Simulation summary

Calculations on the reaction H2 → H* + H* (dissociative adsorption) on unpassivated InP(110) surface (1.47 nm² simulation cell) with r2SCAN+rVV10 yield a Bader charge of the reacting In atom at the transition state of 0.96 e and a Bader charge of the reacting P atom at the transition state of -0.78 e.
With r2SCAN+rVV10, we obtain for the reaction C3H8(g) → CH(CH3)2* + H* (dissociative adsorption; CH(CH3)2 goes to the In atom and H to the N atom) at two top atoms that face each other across a trough (bare In and bare N) on InN(10-10) surface without adsorbates (1.61 nm² simulation cell) a Bader charge of the reacting In atom at the transition state of 1.52 e, a Bader charge of the reacting N atom at the transition state of -1.44 e, a Bader charge of the reacting C atom at the transition state of -0.31 e and a Bader charge of the reacting H atom at the transition state of 0.35 e.